Simulation summary

compound, space group, method, enthalpy of formation [eV/atom]
monoclinic TiV5C4 (titanium vanadium carbide), C2/m, r²SCAN, -0.60
Ag3TeS, P-3, r2SCAN+rVV10, -0.06